First-principles data

PbSnO3 (R-3), (11-20) surface, 10.9 Å film by LDA (remark: doubtful: it includes the strain energy of another functional's geometry) -> surface energy per unit area 0.8 J/m2
In2TeSe, sheet by HSE06 (remark: doubtful) -> ionization energy 6.2 eV
Sn₄Al (Ccce, No. 68), (001) facet, 6.6-Å-thick slab by PBEsol -> surface energy per unit area 0.6 J/m2
ordered Hg₀.₂Zn₀.₈Te (Imm2, No. 44), (100) facet, 8.7-Å-thick slab by vdW-DF3-opt1 (remark: doubtful: it includes the strain energy of another functional's geometry) -> surface energy per unit area 0.4 J/m2
Al₂Se₃ (P3m1, No. 156), two-dimensional (2D) nanosheet, 2-layer-thick film by r2SCAN+D3(BJ) (remark: doubtful) -> ionization energy 6.8 eV
Cu₂Ag₃ (R3̄m, No. 166) by EAM (force field) -> mean atomic volume 15 Å³ per atom
SiGe (P1), neutral Si vacancy (site 4 of 7), 28-atom cell, Ge-rich by r2SCAN -> E_form 3.2 eV
Sb2STe2 (Cm), neutral Sb vacancy (site 4 of 4), 30-atom cell by rev-vdW-DF2 -> average outward relaxation of the first-neighbor shell around the defect 0.006 Å, largest host-atom relaxation distance 0.383 Å
InRh₃Mg₂ (P4/mmm, No. 123), (110) facet, 8.9-Å-thick slab by r2SCAN+SOC -> surface energy per unit area 1.6 J/m2
ordered Hf₀.₅Zr₀.₅Zn₂ (Immm, No. 71), (100) facet, 8.5-Å-thick slab by PBEsol -> work function 4.5 eV
InPt₅, (010)-oriented slab, ~8 Å thick ({110} of the parent cubic lattice), outermost Pt replaced by Rh by MS-PBEl (remark: doubtful) -> net magnetic moment μ 0.2 μB per atom
Cd₂OS (Cm, No. 8), (010) facet, 9.7-Å-thick slab by r2SCAN+D3(BJ) -> surface energy per unit area 0.7 J/m2